We ran one-shot HSE06 on r²SCAN+rVV10 orbitals and geometries on a free-standing (-111) slab of monoclinic (P21/c) Hf0.5Zr0.5O2 with 5 cation layers (Hf and Zr in alternate planes, with 1 HCl taken up on each face per 44 Å² cell) (remark: not checked against measurements) and found that its surface energy γ (mean of both faces, relative to the crystal and free HCl at 0 K) is 0.43 J/m^2, its E − E_ref (ref.: bulk monoclinic P21/c with isolated HCl at 0 K) is 118.3 meV per cation and its E_ads per HCl on the clean slab (negative if exothermic) is -1.787 eV.
When a free-standing (-101) slab of monoclinic (P21/c) HfO2 with 8 cation layers (1×2 cell, bare) is calculated with r²SCAN on r²SCAN+rVV10 geometries (remark: not checked against measurements), the surface energy γ (mean of both faces) is 1.62 J/m^2, the E_rel (reference: bulk monoclinic P21/c) is 437.8 meV per cation and the absolute vacuum-level difference between the two surfaces is 0.00 eV.
We ran PBEsol on r²SCAN+rVV10 geometries on a free-standing (011) film of 4 cation layers cut from polar orthorhombic (Pca21) ZrO2 (polar axis c, with 1 × (F⁻ added on the positive face and O replaced by F on the negative face) per 38 Å² cell) (remark: not checked against measurements) and found that its surface energy γ (mean of both faces, relative to the crystal and free HF and H2O at 0 K) is 0.76 J/m^2, its total energy referenced to the monoclinic (P21/c) bulk crystal and isolated HF and H2O at T = 0 K is 500.5 meV per cation, its bulk energy difference ΔE, parent phase minus monoclinic (P21/c) phase is 52.3 meV per cation and its vacuum level of the positively polarized surface relative to the negatively polarized surface is 1.68 eV.